DFT results

Calculations on a neutral lithium-on-niobium antisite in ferroelectric LN (40-atom cell) with PBEsol yield a net spin magnetisation per cell of 4 Bohr magnetons and a largest local magnetic moment (spin contribution) of 0.762 Bohr magnetons. Calculations on Ag substituting for Sr in Sr3ScRhO6 (R-3c) (1 in 12) with r2SCAN yield a net spin magnetisation per cell of 1 Bohr magnetons and a largest local magnetic moment (spin contribution) of 0.146 Bohr magnetons. Calculations on an yttrium substitutional on strontium in tetragonal Cu1 F1 Sr1 Te1 (#129) (25% Y) with r2SCAN yield a net spin magnetisation per cell of 1 Bohr magnetons and a largest local magnetic moment (spin contribution) of 0.204 Bohr magnetons. Calculations on a scandium substitutional on zinc (site 1 of 8) in trigonal zinc(II) sulfide (ZnS) (#156) (1 in 24) with r2SCAN (remark: doubtful: the moment doesn't fit the electron count, so bands are partly filled on this k-mesh) yield a net spin magnetisation per cell of 0.875 Bohr magnetons and a largest local magnetic moment (spin contribution) of 0.495 Bohr magnetons. Calculations on a magnesium substitutional on aluminum (site 2 of 3) in orthorhombic Al6 In1 N7 (#44) (16.7% Mg) with BLYP yield a net spin magnetisation per cell of 0.993 Bohr magnetons and a largest local magnetic moment (spin contribution) of 0.383 Bohr magnetons. Calculations on a neutral fluorine vacancy defect (next to 2 Ca, 8 F, 1 La and 1 Na) in trigonal Ca1 F6 La1 Na1 (#143) (27-atom cell) with r2SCAN+rVV10 yield a net spin magnetisation per cell of 1 Bohr magnetons and a largest local magnetic moment (spin contribution) of 0.103 Bohr magnetons. Calculations on an iridium substitutional on silicon in tetragonal tribarium silicate (Ba3SiO5) (#140) (1 in 4) with r2SCAN+D3(BJ)-ATM yield a net spin magnetisation per cell of 1 Bohr magnetons and a largest local magnetic moment (spin contribution) of 0.410 Bohr magnetons. With r2SCAN, we obtain for a neutral Al vacancy (site 2 of 4) in Ga4Al4N7P (Cm) (32-atom cell) (remark: doubtful: a label or description may not fit the structure that was computed) a net spin magnetisation per cell of 0.375 Bohr magnetons and a largest local magnetic moment (spin contribution) of 0.274 Bohr magnetons. Calculations on Sb substituting for Si in Ag2CdSiS4 (Pmn21) (1 in 4) with EV93 yield a net spin magnetisation per cell of 0.995 Bohr magnetons and a largest local magnetic moment (spin contribution) of 0.174 Bohr magnetons. Calculations on a neutral zinc vacancy defect (site 3 of 3) in monoclinic ordered Mg0.4Zn0.6Se0.6Te0.4 (#8) (30-atom cell) with PBEsol (remark: doubtful) yield a net spin magnetisation per cell of 0.398 Bohr magnetons and a largest local magnetic moment (spin contribution) of 0.073 Bohr magnetons. Calculations on a nickel substitutional on niobium in monoclinic Ba2 La1 Nb1 O6 (#12) (1 in 4) with r2SCAN+rVV10 yield a net spin magnetisation per cell of 1 Bohr magnetons and a largest local magnetic moment (spin contribution) of 0.299 Bohr magnetons. Calculations on a calcium substitutional on indium in rhombohedral indium gallium zinc oxide (InGaZnO4) (#160) (1 in 4) with BEEF-vdW yield a net spin magnetisation per cell of 0.999 Bohr magnetons and a largest local magnetic moment (spin contribution) of 0.072 Bohr magnetons. With LAK, we obtain for a neutral titanium vacancy defect in rhombohedral B2 Mn1 O6 Ti1 (#148) (40-atom cell) a net spin magnetisation per cell of 16 Bohr magnetons and a largest local magnetic moment (spin contribution) of 3.951 Bohr magnetons. Calculations on a neutral Rb vacancy in RbMnSe2 (I-4m2) (36-atom cell) with HISS yield a net spin magnetisation per cell of 35 Bohr magnetons and a largest local magnetic moment (spin contribution) of 4.302 Bohr magnetons. Calculations on a neutral phosphorus vacancy defect (site 1 of 4) in trigonal Al3 As2 Ga3 P4 (#156) (48-atom cell) with r2SCAN (remark: doubtful: the moment doesn't fit the electron count, so bands are partly filled on this k-mesh) yield a net spin magnetisation per cell of 0.556 Bohr magnetons and a largest local magnetic moment (spin contribution) of 0.046 Bohr magnetons. With r2SCAN, we obtain for an indium substitutional on silicon (site 1 of 3) in hexagonal Co12 Si7 Zr2 (#174) (1 in 14) (remark: doubtful: the moment doesn't fit the electron count, so bands are partly filled on this k-mesh) a net spin magnetisation per cell of 8.274 Bohr magnetons and a largest local magnetic moment (spin contribution) of 1.196 Bohr magnetons. Calculations on V substituting for Mo in 2H-MoSe2 (P63/mmc) (25% V) with rVV10 yield a net spin magnetisation per cell of 0.965 Bohr magnetons and a largest local magnetic moment (spin contribution) of 0.947 Bohr magnetons. Calculations on a neutral tellurium vacancy defect (site 1 of 6) in monoclinic ordered W0.25Mo0.75S0.5Te1.5 (#8) (24-atom cell) with LDA (remark: doubtful) yield a net spin magnetisation per cell of 0.027 Bohr magnetons and a largest local magnetic moment (spin contribution) of 0.010 Bohr magnetons. Calculations on an aluminum substitutional on mercury in rhombohedral Hg1 K2 P2 Rb2 (#166) (1 in 4) with HSE06 (remark: doubtful) yield a net spin magnetisation per cell of 1 Bohr magnetons. Calculations on a neutral Mg vacancy in MgZn2S3 (I-4m2) (30-atom cell) with LDA (remark: doubtful: the moment doesn't fit the electron count, so bands are partly filled on this k-mesh) yield a net spin magnetisation per cell of 1.778 Bohr magnetons and a largest local magnetic moment (spin contribution) of 0.175 Bohr magnetons. With PBEsol, we obtain for a tellurium substitutional on indium in hexagonal yttrium indate (#185) (1 in 6) (remark: doubtful) a net spin magnetisation per cell of 0.500 Bohr magnetons and a largest local magnetic moment (spin contribution) of 0.077 Bohr magnetons. With HSE06, we obtain for a scandium substitutional on vanadium in trirutile Ta2VO6 (1 in 4) (remark: not the ground state; doubtful) a net spin magnetisation per cell of 10 Bohr magnetons. With OFR2, we obtain for a neutral uranium-on-tungsten antisite in orthorhombic B4 U1 W1 (#65) (24-atom cell) (remark: doubtful) a net spin magnetisation per cell of 1.452 Bohr magnetons. Calculations on a titanium substitutional on niobium (site 2 of 4) in triclinic Nb4 O12 V1 (#1) (1 in 8) with MS-B86bl yield a net spin magnetisation per cell of 0.998 Bohr magnetons and a largest local magnetic moment (spin contribution) of 0.959 Bohr magnetons.